{"formula": "TaVCrC2", "sg": "R3m", "xc": "r2SCAN+rVV10", "mean density of states in a window of roughly ±0.4 eV centred on E_F [states/eV per atom]": 0.655}
{"formula": "La2Rh4InSn3", "sg": "P-4m2", "xc": "SG4", "mean density of states in a window of roughly ±0.4 eV centred on E_F [states/eV per atom]": 0.733}
{"formula": "SrPd4In", "sg": "F-43m", "case": "neutral Pd-on-Sr antisite, 24-atom cell", "xc": "DFT-PBEsol", "remark": "doubtful", "mean density of states in a window of roughly ±0.4 eV centred on E_F [states/eV per atom]": 0.670}
{"formula": "Zr3InCN", "sg": "P-3m1, No. 164", "xc": "DFT-r2SCAN", "mean density of states in a window of roughly ±0.4 eV centred on E_F [states/eV per atom]": 0.358}